Calculated properties

amorphous In-Ga oxide (In:Ga = 1:1), O atom (bonded to 3 In and 1 Ga; to 2 In and 1 Ga without the defect; 3.58 Å from the defect) at an O vacancy with one H 3.4 Å away (charge -1; as H on metal; the missing O was bonded to 3 In and 1 Ga; the metals nearest to the vacant site are In at 1.5 Å, In at 2.0 Å, Ga at 2.2 Å, In at 3.3 Å and Ga at 3.6 Å) | r2SCAN meta-GGA (remark: such values missed their lab check; a learned potential made the glass; metals trap two of the electrons, and in HSE06 such forms are almost never as stable as charge +1) | quadrupole coupling C_Q of ¹⁷O 2.52 MHz | field-gradient asymmetry η 0.55
otherwise adsorbate-free GaN(10-10) slab with an applied in-plane strain of −1.5%, reaction H* + H* → H2(g) (recombinative desorption) at two bonded surface atoms (Ga-H and N-H), 1.28 nm² cell | HSE06-D3(BJ)//r²SCAN+rVV10 (remark: r2SCAN+rVV10 missed its lab check on barriers) | activation barrier 2.58 eV | reverse barrier (from the adsorbed products) 0.72 eV
tantalum disilicide (TaSi<sub>2</sub>) [P6<sub>2</sub>22, hexagonal], free-standing [10-10] nanowire (d = 0.58 nm), 15 atoms per repeat, as Ta5Si10 | r2SCAN meta-GGA (remark: not checked against measurements; partly reconstructed from the ideal cut) | excess energy over the bulk crystal (0 K) 1.307 eV/atom | excess energy per nominal surface area (0 K) 2.09 J/m²
gas-phase dissociative ionization e⁻ + nacnac → CH3NC(CH3)CHC(CH3)N + CH3⁺ + 2 e⁻, parent molecule: the neutral radical of the N,N'-dimethyl-2,4-pentanediiminato ligand | CCSD(T)//ωB97X-D3(BJ) (remark: not checked against measurements) | thermochemical threshold energy at 0 K 12.81 eV